Crystal, Space group, System, Theory, Result
cubic Fe2TiSi, "Fm-3m, cubic", -, r²SCAN+rVV10, volumetric mass density 6.97 g/cc; decomposition energy (negative if stable) -50 meV per atom; cohesive energy 5.45 eV/atom
rhombohedral Ti3Co4Ga, "R-3m, rhombohedral", -, r2SCAN, volumetric mass density 7.28 g/cc; decomposition energy (negative if stable) -5 meV per atom; cohesive energy 4.94 eV/atom; DOS at the Fermi level 0.28 per eV per atom
tetragonal Hf2Bi, "I4/mmm, tetragonal", -, r2SCAN, volumetric mass density 13.29 g/cc; decomposition energy (negative if stable) 77 meV per atom; cohesive energy 5.14 eV/atom; DOS at the Fermi level 0.78 per eV per atom
CoRh2Pb3, Pmma, -, r2SCAN, volumetric mass density 11.99 g/cc; decomposition energy (negative if stable) 146 meV per atom; cohesive energy 3.98 eV/atom; DOS at the Fermi level 0.40 per eV per atom
hexagonal Ti5Ga4, "P63/mcm, hexagonal", -, r2SCAN, volumetric mass density 5.98 g/cc; decomposition energy (negative if stable) 18 meV per atom; cohesive energy 4.36 eV/atom; DOS at the Fermi level 0.84 per eV per atom
orthorhombic Li2CdCl4, "Imma, orthorhombic", -, r2SCAN, volumetric mass density 2.95 g/cc; decomposition energy (negative if stable) -1 meV per atom; cohesive energy 3.12 eV/atom
orthorhombic LiCuMnO4, "Imma, orthorhombic", -, r2SCAN, volumetric mass density 4.64 g/cc; decomposition energy (negative if stable) -4 meV per atom; cohesive energy 4.50 eV/atom
tetragonal Fe4Al3Si, "I4/mmm, tetragonal", -, r2SCAN, volumetric mass density 5.90 g/cc; decomposition energy (negative if stable) 73 meV per atom; cohesive energy 4.45 eV/atom; DOS at the Fermi level 0.67 per eV per atom
cubic Zr4N, "Pm-3m, cubic", without spin polarization, r2SCAN, volumetric mass density 6.63 g/cc; cohesive energy 6.30 eV/atom; DOS at the Fermi level 0.816 per eV per atom
tetragonal ScInS3, "I41md, tetragonal", -, r2SCAN, volumetric mass density 3.63 g/cc; decomposition energy (negative if stable) 21 meV per atom; cohesive energy 4.52 eV/atom
monoclinic Sr5CaNb36O96, "C2, monoclinic", -, r2SCAN, volumetric mass density 4.99 g/cc; decomposition energy (negative if stable) 17 meV per atom; cohesive energy 6.70 eV/atom
orthorhombic ScGaO3, "Pnma, orthorhombic", -, r2SCAN, volumetric mass density 5.40 g/cc; decomposition energy (negative if stable) 56 meV per atom; cohesive energy 5.99 eV/atom
ZnSc6S4, Cmcm, -, r2SCAN, volumetric mass density 3.71 g/cc; decomposition energy (negative if stable) -9 meV per atom; cohesive energy 5.04 eV/atom; DOS at the Fermi level 0.59 per eV per atom
Bi2InS4, R-3m, -, r²SCAN+rVV10, volumetric mass density 6.26 g/cc; decomposition energy (negative if stable) 125 meV per atom; cohesive energy 3.29 eV/atom; DOS at the Fermi level 0.67 per eV per atom
FeCo8, I4/mmm, -, r2SCAN, volumetric mass density 8.88 g/cc; decomposition energy (negative if stable) 44 meV per atom; cohesive energy 4.73 eV/atom; DOS at the Fermi level 0.72 per eV per atom
orthorhombic CsNaTiO3, "Cmcm, orthorhombic", -, r2SCAN, volumetric mass density 4.43 g/cc; decomposition energy (negative if stable) -2 meV per atom; cohesive energy 5.14 eV/atom